Task: estimate the r2SCAN+rVV10 result for Sn2Al2CuP5 (space group C2, #5).
Answer: mass density 3.93 g/cm3, formation energy with respect to competing phases 10 meV/atom and crystal binding energy relative to isolated atoms 3.98 eV/atom

Q: What does r2SCAN meta-GGA give for FeSi3 (space group Cmcm, #63)?
A: The mass density is 4.39 g/cm3, the formation energy with respect to competing phases is 125 meV/atom, the crystal binding energy relative to isolated atoms is 4.76 eV/atom and the Fermi-level density of states is 0.28 per eV per atom.

Q: What does r2SCAN+rVV10 give for ZrMo2O7 (space group P-1)?
A: The mass density is 5.58 g/cm3, the formation energy with respect to competing phases is 43 meV/atom, the crystal binding energy relative to isolated atoms is 6.38 eV/atom and the Fermi-level density of states is 0.08 per eV per atom.

Q: What does r2SCAN meta-GGA give for Cr5C2Se (space group Cmmm, #65)?
A: The mass density is 5.83 g/cm3, the formation energy with respect to competing phases is 118 meV/atom, the crystal binding energy relative to isolated atoms is 4.46 eV/atom and the Fermi-level density of states is 0.36 per eV per atom.